crystal  space group  theory  incompressibility [GPa]
θ-Al₁₃Fe₄  -  r2SCAN meta-GGA  127
Al₂Ir₂FeMnV₂  P4̄m2  r2SCAN meta-GGA  228
MoNdBa₂O₆  C2/m  r2SCAN+U  135
CoCrSi  Pnma  r2SCAN meta-GGA  169
PtRhLa₄Te₂  P2/m  r2SCAN+rVV10  65
GaZnSr  Imm2  r2SCAN meta-GGA  44
Ti₄GeSiN₂  P6̄m2  r2SCAN meta-GGA  186
AuBiCl₆  P1̄  r2SCAN+rVV10  19
cuprous aluminum tetrachloride  Pna2₁  r2SCAN+rVV10  16
NaCaBe₂B₂O₆F  Cc  r2SCAN meta-GGA  80
CuMnHf₄  P4/mmm  r2SCAN meta-GGA  108
Ir₂O₅  C2/c  r2SCAN meta-GGA  191